Simulation summary

| Compound | Space group | Case | Method | Result |
|---|---|---|---|---|
| Ta2O5 | Pmmn | (010) surface, 13.1 Å film | revPBE | ionization energy 5.23 eV |
| Sc2SnO5 | - | (001) film, about 10 Å thick (on the ordered crystal's own axes), with Se for the outermost O | HSE06 | electron affinity 5.09 eV |